formula	space group	system	measured	functional	theoretical band gap [eV]
sphalerite zinc telluride	-	(110) surface, 8.6 Å film	bulk ZnTe (F-43m): band gap 2.26 eV (bulk)	HSE	2.78
silicon dioxide	-	(0001) surface slab, about 7 Å thick, with Se for the outermost O	-	HSE06@PBE	3.53
Pb3ICl5	-	two-dimensional (2D) nanosheet	-	HSEsol	3.73
cubic InTa4Te4Se4	F-43m, no. 216	(001) surface, 16.8 Å film	-	GGA-PBEsol	0.00
cubic Sn4Au4Sc3Lu	P-43m, no. 215	-	-	HSE	0.30
ordered GeAs0.5P0.5	-	two-dimensional (2D) nanosheet	-	HSE	2.20
rhombohedral MgPbSSe	R3m, no. 160	-	-	GGA-PBEsol	0.68
rhombohedral WSTe	R3m, no. 160	-	-	HSE06@PBE	0.88